Sn2CdMgO6 (R3), Sn-site In (In_Sn) (site 2 of 2), 25% In-doped
functional: PBE+D3
remark: doubtful
calculated largest energy gap near the Fermi level: 1.836 eV

Ti2Zr (P-6m2)
functional: DFT-r2SCAN
lattice constant a: 4.738 Å
c-axis lattice parameter: 2.925 Å